crystal & space group & system & theory & result \\
\hline
Pt3Se4Te2 & P3m1 & - & r2SCAN+D3(BJ) & lattice constant a 3.850 Å; lattice constant c 15.36 Å; density 9.740 g/cm³; mean distance to the nearest neighbour 2.574 Å; shortest distance from Se to its first shell of neighbours 2.541 Å; longest distance from Se to its first shell of neighbours 2.568 Å \\
orthorhombic ordered HgSe0.75S0.25 & Amm2 & 1 GPa & DFT-PBEsol & volume 28.9 Å³ per atom \\